DFT results

According to PBEsol on HSE06 geometries, interstitial ruthenium in alpha-aluminum oxide (R$\bar{3}$c) (charge +1, spin 1/2, about Ci symmetry, nucleus: Al with 6 O at 1.84 to 1.97 Å, 3.67 Å from the atom with the most spin, mean of 2 alike) (remark: the sign means little, as η is near 1) has a quadrupole coupling constant C$_Q$(²⁷Al) of -2.30 MHz. At the DD-PBE0 on HSE06 geometries level, a magnesium–vacancy defect pair (Mg$_{\mathrm{Al}}$–v$_{\mathrm{Al}}$) in AlN (aluminum nitride) (charge 0, spin 1, about Cs symmetry, nucleus: Al with 4 N at 1.85 to 1.90 Å, 4.65 Å from the atom with the most spin, mean of 2 alike) (remark: the ground state is unsure; may be spin-contaminated) shows a quadrupole coupling constant C$_Q$(²⁷Al) of 3.24 MHz and a net spin within the atom's Voronoi cell of -0.003 electrons.